LaYCuZn in F-43m by DFT-r2SCAN => cell volume per atom 23.7 A^3/atom